First-principles data

HISS gives Te on O's site in bixbyite In2O3 in Ia-3 (net spin 1 μB at charge +3 and 0 μB at charge +2, in a metastable form at charge +2) (remark: it has rearranged away from the named sites; one charge is never the lowest (negative U); the host also self-traps holes; such values missed their lab check) an emission bandwidth at 0 K for hole capture by a center of charge +2 of 0.40 eV. PBEsol gives the (7 11 9) face of TiN (titanium nitride) in Fm-3m, #225 (unreconstructed vicinal of Ti-terminated (111), edge termination lowest in energy in PBEsol at midpoint chemical potentials, minimum coordination 3 (on Ti), Δn_N = +1 per period relative to crystal and terraces) (remark: not checked against measurements) a work function φ of 4.2 eV. LC-ωPBE-D3(BJ)/SMD//B3LYP-D4 predicts that the aqueous reaction [BF3(OSiH3)]⁻ + H2O → [BF3(OH)]⁻ + SiH3(OH) (undissociated molecules at 1 mol/L in pure water, no explicit solvent) (remark: checked against only a few measurements) has a ΔrG(25 °C) of 2.0 kJ/mol. r²SCAN-D4//ωB97X-D3(BJ) gives the reactant complex of the gas-phase ligand exchange RuF5 + GeH4 → RuHF4 + GeH3F (quartet) (remark: not checked against measurements) an enthalpy minus the summed enthalpies of the isolated reactants, all at 298 K of -77.7 kJ/mol.